DFT results

rhombohedral NiTe (nickel monotelluride) [#160], (11-20) facet, thickness t = 20.7 Å; HSE06 hybrid DFT (remark: doubtful: it includes the strain energy of another functional's geometry); specific surface energy: 0.35 J/m2
tetragonal Pd9WMg2 [#123], neutral magnesium vacancy defect (Vac_Mg), 48-atom simulation cell; r2SCAN+SOC; near-Fermi-level density of states (DOS, window half-width ≈ 0.4 eV): 0.695 states/eV per atom
monoclinic CuCo6 [#12]; PBEsol+SOC; near-Fermi-level density of states (DOS, window half-width ≈ 0.2 eV): 1.044 states/eV per atom; largest local spin magnetic moment μ_spin: 1.606 μ_B; largest magnitude of the atomic orbital moment μL: 0.081 μ_B
orthorhombic IrBaAs2 [#63], (001) facet, thickness t = 9.0 Å; PET-OMAD-S (machine-learned potential); specific surface energy: 0.67 J/m2
monoclinic Zn6Hg3CdS10 [#6]; DFT-LDA (remark: doubtful: it includes the strain energy of another functional's geometry); formation energy: -0.75 eV/atom
tetragonal CdO (cadmium(II) oxide) [#87], (100) facet, thickness t = 9.0 Å; HISS (remark: doubtful: it includes the strain energy of another functional's geometry); specific surface energy: 0.51 J/m2 [observed: CdO (Fm-3m): mean surface energy 0.5 J/m² (rough surface enthalpy from heat of dissolution of powder, heat of solution calorimetry)]
Ag3In2GaSe6 [C2], Zn substituting for In (site 1 of 3), 1 in 4; r2SCAN meta-GGA; substitutional energy: 0.64 eV
trigonal WTa4C2N3 [#156], vanadium incorporated on the tantalum sublattice (site 2 of 4), on 1 of 16 sublattice sites; HSE06 hybrid DFT (remark: doubtful: it includes the strain energy of another functional's geometry); substitutional energy: 0.33 eV